Calculated properties

Li6YScO6 (#146); r2SCAN; mass density 3.14 g/cc; atomisation energy per atom 5.10 eV/atom
EuGaSnH (P3m1); r2SCAN; mass density 6.77 g/cc; energy relative to competing phases 4 meV/atom; atomisation energy per atom 3.21 eV/atom; electronic DOS g(EF) 0.02 per eV per atom